DFT results

When Al self-diffusion along the Σ3 (111)[1-10] symmetric tilt grain boundary in fcc Al is calculated with r²SCAN (remark: this method missed its lab check), the E$_m$(V_Al) along [1-10] is 0.73 eV, the E$_m$(V_Al) along [11-2] is 0.73 eV, the aluminum self-interstitial migration barrier, [1-10] direction is 0.14 eV and the aluminum self-interstitial migration barrier, [11-2] direction is 0.14 eV.